Simulation summary

formula & space group & case & theory & mean atomic volume [Å^3/atom] \\
\hline
Sb$_2$MnFeO$_6$ & R3, No. 146 & +2% [0001] uniaxial strain & SevenNet-l3i5 (machine-learned potential) & 13.5 \\